Calculated properties

crystal & symmetry & functional & remark & E_form [eV per atom] & experimental value \\
\hline
Ga4PAsSb2 & Amm2 & HSE & - & -0.31 & - \\
D1a Ni4Mo & - & GGA-PBEsol & - & -0.11 & - \\
zircon-type VLuO4 & - & optB88-vdW & doubtful: it includes the strain energy of another functional's geometry & -3.33 & - \\
WRuTiN3 & P-6 & MACE-MPA-0 (machine-learned potential) & - & -0.52 & - \\
GaInCu2S4 & I-42m & PBEsol+D3(BJ) & doubtful: it includes the strain energy of another functional's geometry & -0.61 & - \\
BiPbLi & P4/nmm & mBEEF & - & -0.30 & - \\
SnCuPdAg & I-4m2 & r²SCAN & - & -0.13 & - \\
SrPt2ZnIn & I-4m2 & r²SCAN & - & -0.76 & - \\
AlGaCu2OSe3 & P1 & r²SCAN & - & -0.85 & - \\
OsSi2 & Fm-3m & RPA@PBEsol & doubtful: it includes the strain energy of another functional's geometry & 0.00 & OsSi2 (Cmce): formation enthalpy -24.6 kcal/mol, or -0.356 eV/atom (298 K) \\
In5ZnRh4La2 & Cmmm & HSE & - & -0.64 & - \\
BiTiLaO6 & P312 & MACE-MPA-0 (machine-learned potential) & - & -2.49 & - \\